Simulation summary

When the reaction Hf(NMe2)4 → Hf(NMe2)3* + NMe2* (Hf(NMe2)4 = tetrakis(dimethylamido)hafnium) at a full inhibitor layer of iodoethane (bound by EtI → C2H4* + I* + ½ H2; 2.7 per nm²) on bare W(110) (1.48 nm² cell, gas at 10 Pa) is calculated with transition-state theory on r²SCAN+rVV10 (remark: not checked against measurements; from a constrained structure, not a true saddle; the inhibitors move aside, over an unknown barrier; the product can fall back, so it assumes a further step that takes 1 s; the top may be a constrained point on the way into the layer; with estimated vibrations), the log10 of the site-normalised net rate (s⁻¹) at 150 °C, parallel reactions not considered is -11.5, the log10 of the site-normalised net rate (s⁻¹) at 250 °C, parallel reactions not considered is -13.1 and the log10 of the site-normalised net rate (s⁻¹) at 350 °C, parallel reactions not considered is -14.2.
When the reaction HfCp(NMe2)3 → Hf(C5H5)(NMe2)2* + NMe2* (HfCp(NMe2)3 = (cyclopentadienyl)tris(dimethylamido)hafnium) at a full inhibitor layer of diethyl sulfide (bound by Et2S → C4H9S* + ½ H2; 2.7 per nm²), less one molecule per cell, on clean Cu(111) (A = 1.48 nm², P = 10 Pa) is calculated with transition-state theory on r²SCAN+rVV10 (remark: not checked against measurements; an unconfirmed saddle; the inhibitors move aside, over an unknown barrier; the product can fall back, so it assumes a further step that takes 1 s; with estimated vibrations), the log10 of the site-normalised net rate (s⁻¹) at 150 °C, parallel reactions not considered is -17.5, the log10 of the site-normalised net rate (s⁻¹) at 250 °C, parallel reactions not considered is -17.5 and the log10 of the site-normalised net rate (s⁻¹) at 350 °C, parallel reactions not considered is -17.4.
We ran transition-state theory on r²SCAN+rVV10 on the reaction O-H* + MoO2Cl2 → O-MoO2Cl* + HCl at a full inhibitor layer of trimethoxy(phenyl)silane (bound by SiPh(OMe)3 + H* → SiC8H11O2* + CH4O; 2.1 per nm²) on amorphous SiO2 with 4.1 OH/nm² (A = 1.45 nm², P = 10 Pa) (remark: not checked against measurements; one patch of a glass that a learned potential made; the slab has a lower form; with estimated vibrations) and found that its log10 of the site-normalised net rate (s⁻¹) at 250 °C, parallel reactions not considered is 1.6, its log10 of the site-normalised net rate (s⁻¹) at 400 °C, parallel reactions not considered is 1.0 and its log10 of the site-normalised net rate (s⁻¹) at 550 °C, parallel reactions not considered is 0.7.
When the reaction CF3C2H4SH → C3H4F3S* + H* (by S-H scission, opening one of the surface's Si-N bonds) on a-Si3N4 with an areal density of 4.3 per nm² for NH2 and 4.3 per nm² for NH (A = 1.16 nm², P = 10 Pa) is calculated with transition-state theory on r²SCAN+rVV10 (remark: this method missed its lab check on sticking probabilities; its edge-sharing tetrahedra may be unusually reactive; one patch of a glass that a learned potential made; the product can fall back, so it assumes a further step that takes 1 s; the slab has a lower form; with estimated vibrations), the log10 of the site-normalised net rate (s⁻¹) at 150 °C, parallel reactions not considered is -9.0, the log10 of the site-normalised net rate (s⁻¹) at 250 °C, parallel reactions not considered is -10.1, the log10 of the site-normalised net rate (s⁻¹) at 350 °C, parallel reactions not considered is -10.9 and the log10 of the site-normalised net rate (s⁻¹) at 450 °C, parallel reactions not considered is -11.4.